Computed values

indium(III) phosphide [F-43m, cubic], periodically ordered alloy containing 1 C_P per 8 P lattice sites, neutral In8P7C supercell, space group F-43m, (111)[11-2] shear, all other stress components relaxed by RPBE => true (Cauchy) shear stress when sheared by 1.4% 0.29 GPa, true (Cauchy) shear stress when sheared by 3.5% 0.70 GPa, true (Cauchy) shear stress when sheared by 7% 1.35 GPa, true (Cauchy) shear stress when sheared by 10.5% 1.95 GPa, true (Cauchy) shear stress when sheared by 14% 2.47 GPa, true (Cauchy) shear stress when sheared by 17.5% 2.92 GPa
reaction ScCp2Cl* → ScCp2* + Cl* on Al/Sc-terminated Al3Sc(111) precovered with 2.5 (Cp) per nm², A = 2.03 nm² by r2SCAN+rVV10//rev-vdW-DF2 (remark: the same calculation in rev-vdW-DF2 missed its lab check on clean surfaces' barriers; the surface itself rearranges; any barrier to entering the layer is left out) => TS energy vs. gas-phase reactant -0.15 eV
carbon [Fd-3m, cubic], complex of a Mg substitutional and a N substitutional (MgC–NC), charge state 0, Cs symmetry, close to C3v by RPBE at r2SCAN's lattice => average N–C bond length over 3 bonds to the defect N 1.483 angstrom
gas-phase addition MoO2Br2 + SiH3N(CH3)2 → MoO(N(CH3)2)(SiH3O)Br2 by r2SCAN-D4//ωB97X-D3(BJ) (remark: not checked against measurements) => enthalpy of activation at 298 K (singlet pathway, from separated reactants) 8.2 kJ/mol
amorphous oxide of In and Ga in the atomic ratio 1:1, O atom (bonded to 3 Ga; 3.27 Å from the defect) at interstitial H (charge +1; as a hydroxyl; nearest metals Ga at 2.4 Å, Ga at 2.4 Å, In at 2.8 Å, In at 2.9 Å and Ga at 3.0 Å) by r²SCAN (remark: not checked against measurements; a learned potential made the glass; includes a lasting rearrangement of the glass; without the cell's charged background, about 0.2 eV higher per unit of positive charge; with the core hole its sign may differ) => O 1s XPS binding energy shift (initial-state approximation) referenced to the mean of all O sites in the defect-free film 0.18 eV, defect-induced initial-state shift in the O 1s binding energy of the same atom 0.03 eV
the reaction Ru(CH3)F4* + H* → RuF4* + CH4* on Al/Ru-terminated RuAl(110) by harmonic transition-state theory on r2SCAN+rVV10//rev-vdW-DF2 (remark: the same calculation in rev-vdW-DF2 missed its lab check on barriers; the barrier may be far too high, as the top wasn't joined to the reactant; no saddle, as the path falls straight to the products; the slab's lower magnetic state isn't used) => log10 of the site-normalized forward rate constant in s⁻¹ at unit coverages, 200 °C -1.6, log10 of the site-normalized forward rate constant in s⁻¹ at unit coverages, 300 °C 1.0, log10 of the site-normalized forward rate constant in s⁻¹ at unit coverages, 400 °C 2.9
gas-phase ligand-exchange reaction RuOF4 + SiCl4 → RuOClF3 + SiCl3F by PBE0-D3(BJ)//ωB97X-D3(BJ) (remark: not checked against measurements) => enthalpy change of the reaction at 298 K -88.2 kJ/mol
a-InGaZnO (In:Ga:Zn = 1:4:1), Ga atom (bonded to 4 O; 2.96 Å from the defect) at an O vacancy (charge +2; the missing O was bonded to 2 Ga and 1 Zn; nearest metals Ga at 1.6 Å, Ga at 2.4 Å, Zn at 2.7 Å, Ga at 3.0 Å and Ga at 3.5 Å) by HSE06 on r2SCAN geometries (remark: such values missed their lab check; a learned potential made the glass; includes a lasting rearrangement of the glass) => ⁷¹Ga quadrupole coupling constant (C_Q) -12.8 MHz
(101) surface of α-cristobalite SiO2 with a single-silanol density of 4.9 nm⁻², C atom (in a molecule with no bond to the surface; bonded to 2 H, N and C) of intact adsorbed HNEtMe, adsorption density 0.61 nm⁻² by HSE06 ΔSCF on r2SCAN+rVV10 geometries (remark: its lab check passed, but had no case like this; at best metastable, as a reacted form is lower) => C 1s BE (vs. E_vac of the adsorbate-free surface, one-point calibration to experiment) 291.66 eV
decomposition of surface-bound HCOOH to surface-bound COOH and H on Ru(0001) with 2.0 coadsorbed CH2CHCHCH2 per nm², A = 1.02 nm² by RPBE//rev-vdW-DF2 => Ea from the adsorbed reactant 0.60 eV, reverse activation energy relative to the separately adsorbed products 1.36 eV, transition-state destabilization relative to the clean surface, both energies referenced to the gas (positive = less stable) 0.19 eV
a-InGaZnO (In:Ga:Zn = 2:1:2), Zn atom (bonded to 4 O; to 5 O without the defect; 2.20 Å from the defect) at an O vacancy with one H 2.9 Å away (charge -1; as H on metal; the missing O was bonded to 2 Ga and 1 Zn; the metals nearest to the vacant site are In at 2.1 Å, In at 2.1 Å, Zn at 2.2 Å, Zn at 3.3 Å and Ga at 3.4 Å) by r²SCAN (remark: such values missed their lab check; a learned potential made the glass; it may ionize in a larger cell; metals trap two of the electrons, and in HSE06 such forms are almost never as stable as charge +1; includes a lasting rearrangement of the glass) => ⁶⁷Zn C_Q -28.3 MHz, EFG asymmetry parameter η 0.55
wurtzite zinc(II) oxide, complex of Zn-site Ag and a missing Zn atom (AgZn–VZn), charge +1, spin 1, about C1 symmetry, nucleus: O with 3 Zn at 1.97 to 1.99 Å and 1 Ag at 2.25 Å, 6.25 Å from the atom with the most spin by r2SCAN on HSE06 geometries (remark: the ground state is unsure) => eQV_zz/h at the ¹⁷O nucleus -3.10 MHz, spin density integrated over the atom's Voronoi cell 0.015 electrons
purple gold [Fm-3m, cubic], Fe diffusion by exchange with a vacancy, substitutional on the Al site, paired with V_Al by optB86b-vdW on r2SCAN geometries (remark: the same calculation in r2SCAN missed its lab check; a lower path may be missing) => activation energy of diffusion at a fixed vacancy concentration 0.78 eV
the reaction Ni(acac)2* → Ni(acac)* + acac* on Ni/Si-terminated NiSi(111) precovered with 3.9 CH3 per nm², 1.54 nm² cell, acac: acetylacetonate by r2SCAN+rVV10//rev-vdW-DF2 (remark: the same calculation in rev-vdW-DF2 missed its lab check on clean surfaces' barriers; the path may rise further; a lower path may have been missed; any barrier to entering the layer is left out; only an estimate, as no saddle converged; DFT didn't follow the whole path) => TS energy vs. gas-phase reactant -1.62 eV
alpha-aluminum oxide [R-3c, rhombohedral], complex of Al-site La and a missing O atom (LaAl–VO), charge -1, spin 1/2, about C1 symmetry, nucleus: Al with 5 O at 1.82 to 2.06 Å, 2.76 Å from the atom with the most spin by HSE06 (remark: the isotropic part lacks core polarization) => smallest-magnitude principal value of the ²⁷Al hyperfine tensor 614 MHz, principal ²⁷Al hyperfine coupling of second-largest magnitude 615 MHz, largest-magnitude principal value of the ²⁷Al hyperfine tensor 699 MHz
amorphous oxide of Ga and Zn in the atomic ratio 2:1, O atom (bonded to 3 Ga; 2.96 Å from the defect) at an O vacancy holding two H (charge +2; as one H on metal and a hydroxyl; the missing O was bonded to 2 Ga and 1 Zn; nearest metals Ga at 1.8 Å, Ga at 1.9 Å, Zn at 3.2 Å, Ga at 3.4 Å and Ga at 3.5 Å) by r²SCAN (remark: not checked against measurements; a learned potential made the glass; without the cell's charged background, about 0.2 eV higher per unit of positive charge; with the core hole its sign may differ) => O 1s XPS binding energy shift (initial-state approximation) referenced to the mean of all O sites in the defect-free film 0.53 eV, defect-induced initial-state shift in the O 1s binding energy of the same atom 0.12 eV